## polar o-phase (Pca21) Hf0.5Zr0.5O2 (001) film with 4 layers of metal ions and vacuum on both sides, [001] polar axis, Hf and Zr on alternating atomic planes, adsorption of 2 H2O per face plus transfer of 1 H⁺ from the positive to the negative face in each 26 Å² cell
r2SCAN+rVV10 results
remark: not checked against measurements
mean metal–OH distance for OH bonded to 2 metal atoms at the negative polar face: 2.19 Å
mean Bader charge on OH bonded to 2 cations at the negative polar face: -0.69 e
mean bond length ⟨d⟩ between H2O and its 1 cation neighbour on the face with negative bound charge: 2.28 Å
Bader charge averaged over H2O species bonded to 1 cation at the surface with negative bound charge: -0.02 e